Compound  Case  Method  Remark  Result
amorphous TiO2 with 4.1 OH/nm²  bis(ethylcyclopentadienyl)ruthenium adsorbed on a full inhibitor layer of 3-hexyne (bound by hexyne + H* → C6H11*; 2.7 per nm²), less one molecule per cell,, 1.46 nm² cell  HSE06-D3(BJ)//r2SCAN+rVV10  not checked against measurements; one patch of a glass that a learned potential made  ΔE_ads for the molecularly adsorbed state (negative = stable) -1.18 eV
the reaction CH3C(O)CHCC* → CH2C(O)CHCC* + H* on Si-terminated CoSi2(111)  -  optB88-vdW//rev-vdW-DF2  not checked against measurements; the surface itself rearranges  reaction energy with each species adsorbed separately 0.60 eV
V_O near the a-Al2O3/a-InGa3Zn2O8 interface  3.0 Å into the amorphous Al2O3 from interface 1, at a site bonded to 3 Al  HSE  one site in one model  total spin magnetisation in charge state 0 0.00 μB; R_min(Al-Al) across the vacancy (charge 0) 2.61 Å
bare Ru(0001)  surface Ru atom (bonded to 9 Ru, and to W of the adsorbate; 0.1 Å above the adsorbate-free surface's top heavy atom; one of 2 alike) beside the adsorbed product of the step WF4* → WF3* + F* (earlier: WF6 dissociates at its bond to F, then the fragment gives F to the face), coverage 0.99 per nm²  r2SCAN on r2SCAN+rVV10 geometries  the product may have lower forms  Ru Bader charge (ground state) -0.21 e; final-state partial charge on Ru from Bader analysis, including the charge of the core hole -0.50 e; full span of initial-state Ru 3d5/2 XPS shifts within the set of like atoms (highest − lowest) 0.08 eV
Y adsorbed on free-standing single-layer 2H-WS2  -  HSE  the same atoms are lower as another defect; such sites, shapes and spins missed their lab check  total spin magnetization for charge state +2 1 μB; minimum Y–S distance for defect charge +2 2.60 Å; vertical height of Y above the outermost atomic layer of the monolayer, charge state +2 1.85 Å; q_Bader(Y), charge state +2 1.66 e; total spin magnetization for charge state +1 2 μB; minimum Y–S distance for defect charge +1 2.60 Å
amorphous SiO2 with 4.1 OH/nm²  reaction [C2H3O2]* + HfCpCl3 → Cl* + [C2H3O2]Hf(C5H5)Cl2 (HfCpCl3 = trichloro(cyclopentadienyl)hafnium) at a full inhibitor layer of acetic acid (bound by AcOH + OH* → C2H3O2* + H2O; 3.4 per nm²), 1.45 nm² cell, gas at 10 Pa  transition-state theory on ωB97M-V//r2SCAN+rVV10  not checked against measurements; an unconfirmed saddle; one patch of a glass that a learned potential made; the slab has a lower form; with estimated vibrations  activation energy of the reaction from the adsorbed state, from the local Arrhenius slope at 250 °C 1.02 eV; log10 k_fwd (k_fwd in s⁻¹, adsorbed reactant) at 250 °C 3.3; log10 of the backward rate constant (s⁻¹) at 250 °C 4.5; log10 of the reactive sticking coefficient at 250 °C -7.1
one H substituting for O in amorphous In-Ga-Zn oxide (In:Ga:Zn = 3:1:1)  charge +1, with H bonded to In at 1.85 Å, In at 2.04 Å, and 2.68 Å from the nearest O  r²SCAN  a learned potential made the glass; this method's wavenumbers just missed their lab check  frequency of the highest harmonic H mode 1471 cm^-1; H Bader charge -0.45 e
otherwise H-terminated 4H-SiC(000-1) with bilayer steps  reaction SiCl2(g) → SiCl2* (addition to dangling bonds; the Si atom bridges the two sites) at an atom of a step's edge and the lower terrace's nearest (bare Si and bare C), 2.62 nm² cell  HSE06-D3(BJ)//r2SCAN+rVV10  not checked against measurements; one of the step's bonds has already formed  energy of adsorption before reaction, with negative values for bound states -2.08 eV
HfSiO4 (amorphous)  reaction Hf-O + H2O → Hf-OH + H-O of one molecule with one Hf-O bond, lowest found in a search over such bonds  rev-vdW-DF2 on r2SCAN+rVV10 geometries  the same calculation in r2SCAN+rVV10 missed its lab check on reaction energies; a learned potential made the glass; the search is unsure in glasses with a metal; the attacked bond doesn't fully break  ΔEr with respect to the isolated gas molecule and the empty glass host (exothermic if < 0) -1.53 eV
NH2NH adsorbed on Mo(110) precovered with 8.9 Cl per nm²  1.12 nm² cell  rev-vdW-DF2  this method missed its lab check on clean surfaces; the layer rearranges into a higher form than its reference, and a lower one may exist  ΔEf [NH3(g)/H2(g) reference] 1.13 eV; change in adsorbate binding energy from the clean surface (positive = weakened, negative = strengthened) 1.51 eV
5-atom Au cluster on bare Ti-terminated TiN(111)  unreacted with the surface  RPBE  the same calculation in r2SCAN+rVV10 missed its lab check; the program warned about an electronic state; the slab's magnetism may be an artefact  energy of the heaped or upright form less the flat-lying form 0.97 eV
the gas-phase dissociation GeF(OH)3⁺ → GeF(OH)2⁺ + OH  -  ωB97M-V//ωB97X-D3(BJ)  not checked against measurements  reaction energy for dissociation at 0 K 1.42 eV
Si  Ge–C complex (Ge_Si–C_i), charge -1, spin 1/2, about Cs symmetry, nucleus: Si with 1 C at 1.80 Å, 2 Si at 2.32 Å and 1 Ge at 2.47 Å, 3.02 Å from the atom with the most spin  r2SCAN on HSE06 geometries  the isotropic part lacks core polarization  Si-29 contact hyperfine constant -67.4 MHz; anisotropic ²⁹Si hyperfine constant b (A∥ = a + 2b) -1.16 MHz
ZnO  N–vacancy complex (N_O–V_Zn), charge 0, spin 1/2, about C1 symmetry, nucleus: Zn with 3 O at 1.96 to 2.02 Å and 1 N at 1.99 Å, 1.99 Å from the atom with the most spin  r2SCAN on HSE06 geometries  this charge is never the stable one  local spin population from Voronoi analysis 0.010 electrons
hydroxylated monoclinic ZrO2(-111), with 4.5 bridging OH per nm²  reaction [C4H11O3P]* + Ru(tmm)(CO)3 → [C4H11O3P]Ru(tmm)(CO)2* + CO (Ru(tmm)(CO)3 = tricarbonyl(trimethylenemethane)ruthenium) at a full inhibitor layer of butylphosphonic acid (bound by BuPO3H2 + OH* → PC4H10O3* + H2O; 4.5 per nm²), 1.33 nm² cell, gas at 10 Pa  transition-state theory on ωB97M-V//r2SCAN+rVV10  not checked against measurements; an unconfirmed saddle; the reference layer relaxed to a lower form; the separated products may be too high; with estimated vibrations  lg(r_net / s⁻¹) per site, competing pathways excluded, T = 150 °C -16.6; lg(r_net / s⁻¹) per site, competing pathways excluded, T = 250 °C -13.4; lg(r_net / s⁻¹) per site, competing pathways excluded, T = 350 °C -11.2
the aqueous cleavage of the Ge-Si bond of Ge(OH)2F-SiH3 (a cluster model of SiGe) by F⁻  3 further explicit waters, etchant at 1 mol/L, an alternative to the lowest path found, associative path  PBE0-D3(BJ)/SMD//B3LYP-D4  this method missed its lab check; ωB97M-V's barriers for Ge and SiGe are far above those from measured etch rates  Δ‡G at 25 °C (greatest increase from the reactants or any preceding local minimum) 163.4 kJ/mol
InGaZnO4 in a low-density amorphous state at 5.24 g/cm³  Zn atom (bonded to 4 O; 3.58 Å from the defect) at an O vacancy holding one H (charge +1; as H on metal; the missing O was bonded to 1 Ga and 2 Zn; nearest metals Ga at 1.9 Å, Zn at 2.1 Å, Zn at 2.2 Å, Zn at 3.0 Å and Ga at 3.0 Å)  r²SCAN  not checked against measurements; a learned potential made the glass; includes a lasting rearrangement of the glass; without the cell's charged background, about 0.2 eV higher per unit of positive charge; with the core hole its sign may differ  initial-state ΔBE(Zn 1s) vs. the Zn mean in the defect-free film -0.08 eV; change in the atom's initial-state Zn 1s binding energy on introducing the defect 0.07 eV
missing O atom with S added, near the boundary of amorphous SiO2 on amorphous InGaZnO4 (model 2)  3.2 Å into the amorphous InGaZnO4 from interface 1  HSE  one site in one model  total spin magnetisation in charge state 0 0.00 μB; minimum bond length at the S atom (S–Ga bond), charge state 0 2.253 Å; q_IAO(S), charge state 0 -0.56 e
substitution of Si by Sb at the coincidence interface formed by the Si-terminated (111) surface of CoSi2 and the (0001) surface of Ru  one solute atom per 0.86 nm², matched at 7:13 surface cells, rotated by 5.2°, Ru strained by 2% and 2%  GGA-PBEsol  the same calculation in r2SCAN missed its lab check; an idealized interface, with no sites tried inside the Ru; the conductor would break within itself first  change in ideal work of separation per segregant atom, Rice-Wang thermodynamic model, segregant on the CoSi2 fracture surface (negative if embrittling) -1.85 eV
cyclo[C(CH3)(O)CHCHCHCH](ads) → CH3C(O)CHCHCHCH(ads) on Ir(111)  -  harmonic transition-state theory on RPBE//rev-vdW-DF2  -  log10 k_fwd (s⁻¹) at 200 °C 6.1; log10 k_fwd (s⁻¹) at 300 °C 7.4; log10 k_fwd (s⁻¹) at 400 °C 8.4; log10(k_−1/s⁻¹), reverse step, T = 300 °C 4.5
amorphous HfO2 with 6.7 OH/nm²  reaction O-H* + Hf(NMe2)4 → O-Hf(NMe2)3* + HNMe2 (Hf(NMe2)4 = tetrakis(dimethylamido)hafnium) at a full inhibitor layer of butylphosphonic acid (bound by BuPO3H2 + OH* → PC4H10O3* + H2O; 3.3 per nm²), less one molecule per cell,, 1.19 nm² cell, gas at 10 Pa  transition-state theory on HSE06-D3(BJ)//r2SCAN+rVV10  not checked against measurements; one patch of a glass that a learned potential made; with estimated vibrations  activation energy of the reaction from the adsorbed state, from the local Arrhenius slope at 250 °C 0.19 eV; log10 k_fwd (k_fwd in s⁻¹, adsorbed reactant) at 250 °C 6.8; log10 of the reactive sticking coefficient at 250 °C -1.8
amorphous Al2O3 with 7.2 OH/nm²  WF6 adsorbed, 1.11 nm² cell  optB88-vdW//r2SCAN+rVV10  not checked against measurements; includes a surface proton's move; one patch of a glass that a learned potential made; the slab has a lower form  ΔE_ads for the molecularly adsorbed state (negative = stable) -1.66 eV
a-In-Ga-O (cation ratio In:Ga = 1:2)  O atom (bonded to 1 In and 2 Ga; 3.57 Å from the defect) at an O vacancy holding one H (charge +1; as H on metal; the missing O was bonded to 2 In and 2 Ga; nearest metals Ga at 1.8 Å, Ga at 2.2 Å, In at 2.3 Å, In at 2.7 Å and Ga at 3.5 Å)  HSE06 on r2SCAN geometries  such values missed their lab check; a learned potential made the glass; includes a lasting rearrangement of the glass  ¹⁷O quadrupole coupling C_Q (eQV_zz/h) 5.35 MHz
elementary step AlH(CH3)2* + TiF4* → AlH(CH3)2F* + TiF3* on the Al-terminated (110) surface of γ-TiAl  -  RPBE//rev-vdW-DF2  this method puts whole depositions too far uphill; may include the slab's own magnetism  reaction energy with each species adsorbed separately 0.19 eV